Calculated properties

We ran GFN1-xTB (tight binding) on alpha-Ti in P63/mmc (at 12 GPa) (remark: without LO-TO splitting) and found that its highest Γ-point phonon frequency is 329 cm⁻¹.
We ran PET-OMAD-S (machine-learned potential) on potassium beryllium phosphide (K4BeP2) in R-3m and found that its VRH shear modulus G is 6.12 GPa, its isotropic Young's modulus in the Voigt–Reuss–Hill (VRH) scheme is 16.48 GPa, its C11 is 31.94 GPa, its C12 is 12.11 GPa, its C13 is 7.22 GPa and its C33 is 45.16 GPa.
When B2NP in P-4m2 (+1% uniaxial strain along [001], other dimensions held) is calculated with DFT (LDA), the computed band gap is 0.47 eV.
When B2 ruthenium monosilicide is calculated with DFT-PBE, the average volume per atom is 12.7 Å^3/atom.